Computed values

Pd2WNbSi2 (P2_1/m, no. 11) by TM → DOS within ~0.4 eV of EF 0.473 states/eV per atom
In4Ba3Ge2 (C2/m, no. 12), neutral In self-interstitial (In_i), 27-atom cell by r²SCAN → DOS within ~0.4 eV of EF 0.385 states/eV per atom
Nb4BSi (P4/mcc, no. 124) by r²SCAN → DOS within ~0.4 eV of EF 0.457 states/eV per atom
Au2Nb (P6/mmm, no. 191), Re substitutional on Au (Re_Au), 16.7% Re by GGA-PBEsol → DOS within ~0.4 eV of EF 0.803 states/eV per atom
SnCu2Te3 (Cm, no. 8), Se substitutional on Te (Se_Te) (next to 3 Cu and 1 Sn), 1 in 15 by mBEEF → DOS within ~0.4 eV of EF 0.179 states/eV per atom
Cu2LuO4 (I4_1/a, no. 88), Zn substitutional on Cu (Zn_Cu), 1 in 8 by BEEF-vdW → DOS within ~0.4 eV of EF 0.315 states/eV per atom, spin polarization around the Fermi energy 31.17 %, total spin moment per cell 2.89 μB, largest local magnetic moment (spin contribution) 0.358 μB
L12 PtFe3, Ge substitutional on Fe (Ge_Fe), 1 in 24 by HISS (remark: doubtful: the cells may differ in a second way, such as a distortion that only some of them made, so their differences needn't come from the stated change) → DOS within ~0.4 eV of EF 0.304 states/eV per atom, spin polarization around the Fermi energy -26.23 %, total spin moment per cell 75.56 μB, largest local magnetic moment (spin contribution) 3.428 μB
RuRhTe4 (P21/c) by r2SCAN+SOC → DOS within ~0.4 eV of EF 0.523 states/eV per atom
Pt9NbSc2 (P4/mmm, no. 123), Ir substitutional on Pt (Ir_Pt) (site 2 of 4), 1 in 18 by r²SCAN → DOS within ~0.4 eV of EF 0.425 states/eV per atom
In4SnSe8 (R3m), P substituting for Se (next to 3 In), 1 in 16 by GGA-PBEsol → DOS within ~0.4 eV of EF 0.332 states/eV per atom
In5Rh (Pmma, no. 51) by vdW-DF2 → DOS within ~0.4 eV of EF 0.385 states/eV per atom
Pd3PtCa2Si4 (C222, no. 21), Ge substitutional on Si (Ge_Si) (site 3 of 3), 1 in 12 by GGA-PBEsol → DOS within ~0.4 eV of EF 0.437 states/eV per atom